Calculated properties

At the DFT-r2SCAN level, a sheet of InSbSe3 shows an ionisation energy of 5.41 eV.

At the optPBE-vdW level, an Ag2HgGeS2Se2(110) slab (Fmm2, #42) (8.6 Å thick film) shows an ionisation energy of 5.89 eV.

According to DFT-r2SCAN, a MgPbF6(11-20) slab (R-3, #148) (13.3 Å thick film) has an ionisation energy of 9.66 eV.

At the DFT-HSE06 level, a Ba2Bi2S5(100) slab (C2/m, #12) (11.8 Å thick film) shows an ionisation energy of 4.05 eV.

According to optPBE-vdW, a BaCaZnP2(100) slab (Cmc21, #36) (6.3 Å thick film) has an ionisation energy of 3.75 eV.

At the DFT-r2SCAN level, the (100) surface of AlB2PAs2 (Imm2) (7.0 Å film) shows an ionisation energy of 5.62 eV.

According to DFT-HSE06, the (001) surface of ScSbO4 (P21/c) (10.5 Å film) has an ionisation energy of 7.91 eV.

At the DFT-PBEsol level, an In2GaAlS6(010) slab (C2/c, #15) (7.8 Å thick film) shows an ionisation energy of 5.98 eV.

At the HISS level, a SnGe4C(100) slab (I-4m2, #119) (slab thickness 5.7 Å, H-passivated) (remark: doubtful: this k-mesh is coarse for a metal) shows an ionisation energy of 4.35 eV.

According to r2SCAN+SOC, a SrIn2I4(100) slab (C2/m, #12) (18.2 Å thick film) has an ionisation energy of 5.74 eV.

According to SOGGA, a 2D sheet of WMo2S4Te2 (Cm, #8) (2 monolayers) has an ionisation energy of 4.98 eV.

According to DFT-HSE06, a CdZn2Te3(010) slab (Imm2, #44) (13.2 Å thick film) has an ionisation energy of 5.73 eV.

At the DFT-PBEsol level, Te substituting for Se (site 1 of 2) in a sheet of Ge4SSe3 (16.7% Te) shows an ionisation energy of 4.28 eV.

At the DFT-r2SCAN level, a BeCd3Te4(100) slab (I-42m, #121) (9.4 Å thick film) shows an ionisation energy of 5.58 eV.

According to HSE12, the (11-20) surface of MgSnF6 (R-3) (8.0 Å film) has an ionisation energy of 11.62 eV.

According to DFT-r2SCAN, a (100) surface slab of SrTiN2 (roughly 10 Å in thickness, outermost Ti sites occupied by Ge) has an ionisation energy of 4.00 eV.